Computed values

At the DFT (PBEsol) level, the (110) surface of CrMoAs2 (Pmc21) (8.7 Å film) (remark: doubtful) shows an avg. NN distance r_NN of 2.414 angstrom, a vertical distance between the film's topmost and bottommost nuclei of 7.820 angstrom and a shortest nearest-neighbor distance of 2.357 angstrom. At the MACE-MPA-0 (machine-learned potential) level, the (11-20) face of trigonal lanthanum copper indium oxide (LaCu2InO4) (P-3m1) (thickness t = 3.6 Å) shows an E_surf of 0.52 J/m². According to r²SCAN+SOC, Pd substituting for Ag (PdAg) in trigonal intermetallic NiAgCu2In2 (P3m1) (1-in-6 replacement) has a density of states within about 0.4 eV of the Fermi energy of 0.345 states/eV per atom. At the DFT (r2SCAN) level, a neutral F interstitial in ScAl2N3 (Cm) (36-atom cell) shows a M_tot per cell of 1 Bohr magnetons and a highest spin moment of any atom of 0.446 Bohr magnetons. According to r²SCAN+SOC, the (010) surface of MoNiSi (Pnma) (9.0 Å film) has an E_surf of 2.79 J/m². At the vdW-DF-cx level, the (100) face of tetragonal Ni3GeSe4 (I-42m) (thickness t = 8.1 Å) shows a vacuum work function of 4.77 eV. According to DFT (r2SCAN), rhombohedral intermetallic RhPt3Al4 (R3) has a unit-cell edge length a of 6.869 angstrom and a lattice parameter c of 8.416 angstrom. At the DFT (PBEsol) level, the (100) face of tetragonal ordered W0.75Mo0.25 (P4/nmm) (thickness t = 6.3 Å) shows a density of states within about 0.2 eV of the Fermi energy of 1.222 states/eV per atom. According to HSE06+BSE, the (100) face of α-Mg2C3 (thickness t = 7.9 Å) has a binding energy of the first direct exciton of 0.933 eV and an energy of the lowest optically active exciton of 0.748 eV. According to r²SCAN+SOC, a neutral Ca vacancy in SrCa2Au (P4/mmm) (32-atom cell, from the pure elements) has an E_f of 1.38 eV. At the DFT (LDA) level, W substituting for Zr in ZrV2O7 (Pa-3) (1 in 4) shows a calculated HOMO-LUMO gap of 0.000 eV. At the HSEsol level, monoclinic Zr3Hf4CN6 (Cm) shows a density of states within about 0.4 eV of the Fermi energy of 0.260 states/eV per atom. At the HSE12 level, the (001) face of orthorhombic niobium nickel boride (NbNiB2) (Pnma) (thickness t = 4.1 Å) (remark: doubtful: it includes the strain energy of another functional's geometry) shows an E_surf of 3.14 J/m². According to PET-OMat-S (machine-learned potential), a neutral missing Ge atom (VGe) (site 1 of 3) in hexagonal ordered Si0.5Ge0.5 (P-6m2) (36-atom supercell, Ge-rich conditions) has an E_f of 3.31 eV. At the HSEsol level, the (110) face of tetragonal intermetallic TaNbSn (I4mm) (thickness t = 12.4 Å) shows a calculated E_g of 0.00 eV. At the hybrid DFT (HSE06) level, monoclinic scandium platinum selenide (Sc6PtSe5) (C2/m) shows a density of states within about 0.4 eV of the Fermi energy of 0.305 states/eV per atom. According to AM05, a neutral missing Sr atom (VSr) in monoclinic SrGeSe3 (C2/m) (periodic cell with 30 atoms) (remark: doubtful: the moment doesn't fit the electron count, so bands are partly filled on this k-mesh) has a M_tot per cell of 1.664 Bohr magnetons and a highest spin moment of any atom of 0.166 Bohr magnetons. At the DFT (r2SCAN) level, Hg substituting for Zn (HgZn) in tetragonal intermetallic AuCu4Zn4 (I4/mmm) (1-in-12 replacement) shows a unit-cell edge length a of 7.931 angstrom, a lattice parameter c of 3.840 angstrom, an average nearest-neighbor distance at the 12-coordinate dopant site of 2.735 angstrom and a per-atom volume change ΔV/V_0 of 2.275 %. At the DFT (PBEsol) level, tetragonal barium rhodium germanide (BaRh2Ge2) (I4/mmm) shows a calculated E_g of 0.00 eV. According to PBEsol+D3(BJ), Te substituting for S (TeS) (site 1 of 3) in orthorhombic Cu3PS4 (Pmn21) (1-in-16 replacement) (remark: doubtful: it includes the strain energy of another functional's geometry) has a substitutional energy of 1.75 eV. According to DFT (r2SCAN), cubic Ti4C3O (Pm-3m) has a bulk modulus B of 262 GPa. According to hybrid DFT (HSE06), In substituting for Ir (InIr) in tetragonal intermetallic Sc2IrAg (P4/mmm) (1-in-8 replacement) has a substitutional energy of 1.14 eV. According to DFT (PBEsol), Hf2Ta2C3 (C2/m) has a formation energy from the elements of -0.85 eV atom⁻¹. According to r²SCAN+rVV10, Cu substituting for Co (CuCo) (next to 4 Co, 2 Ir and 6 Ni) in orthorhombic intermetallic IrCo6Ni5 (Cmmm) (1-in-18 replacement) (remark: doubtful: it includes the strain energy of another functional's geometry) has a substitutional energy of 0.30 eV.